Q: What does r²SCAN+rVV10 give for amorphous 68.4SiO2-21.7B2O3-9.9P2O5 (mol%) (remark: a learned potential made the glass)?
A: The mass density (ρ) is 2.184 g/cc, the E is 50.3 GPa, the mean coordination of the cations is 3.72, the average nearest-neighbor bond length is 1.539 Å and the ΔE_form is -2.71 eV/atom.

Q: What does r²SCAN+rVV10 give for amorphous As50P8Te42 (remark: a learned potential made the glass)?
A: The mass density (ρ) is 5.195 g/cc, the E is 21.6 GPa, the mean coordination number (MCN) is 2.62, the average nearest-neighbor bond length is 2.580 Å and the ΔE_form is 0.129 eV/atom.

Task: estimate the r²SCAN+rVV10 result for amorphous 55.5SiO2-15.6B2O3-28.9MgO (mol%) (remark: a learned potential made the glass).
Answer: mass density (ρ) 2.337 g/cc, E 58.3 GPa, mean coordination of the cations 3.93, average nearest-neighbor bond length 1.692 Å and ΔE_form -2.85 eV/atom

Task: estimate the r²SCAN+rVV10 result for amorphous Si14Ge8Te42S36 (remark: a learned potential made the glass).
Answer: mass density (ρ) 3.894 g/cc, E 16.0 GPa, mean coordination number (MCN) 2.49, average nearest-neighbor bond length 2.409 Å and ΔE_form -0.249 eV/atom

Task: estimate the r²SCAN+rVV10 result for amorphous 91.3SiO2-8.7B2O3 (mol%) (remark: a learned potential made the glass).
Answer: mass density (ρ) 2.142 g/cc, E 55.7 GPa, mean coordination of the cations 3.83, average nearest-neighbor bond length 1.587 Å and ΔE_form -2.91 eV/atom

Q: What does r²SCAN+rVV10 give for amorphous Ge37As22Sb11Te30 (remark: a learned potential made the glass)?
A: The mass density (ρ) is 5.467 g/cc, the E is 33.9 GPa, the mean coordination number (MCN) is 3.12, the average nearest-neighbor bond length is 2.627 Å and the ΔE_form is 0.0893 eV/atom.

Q: What does r²SCAN+rVV10 give for amorphous Ge5Se53Te42 (remark: a learned potential made the glass)?
A: The mass density (ρ) is 5.036 g/cc, the E is 16.2 GPa, the mean coordination number (MCN) is 2.23, the average nearest-neighbor bond length is 2.574 Å and the ΔE_form is 0.0610 eV/atom.

Q: What does r²SCAN+rVV10 give for amorphous 77.5ZnO-11.6Ga2O3-4In2O3-6.9SnO2 (mol%) (remark: a learned potential made the glass)?
A: The mass density (ρ) is 5.679 g/cc, the E is 101 GPa, the mean coordination of the cations is 4.47, the average nearest-neighbor bond length is 1.989 Å and the ΔE_form is -1.68 eV/atom.